Calculated properties

## rhombohedral BaTiO3, As atom occupying a Ti lattice site (AsTi)
DD-RSH-CAM results
r_min(As–O), charge state q = +1: 1.68 Å
displacement of As from the lattice site in charge state +1: 0.32 Å
r_min(As–O), charge state q = -1: 1.81 Å
displacement of As from the lattice site in charge state -1: 0.39 Å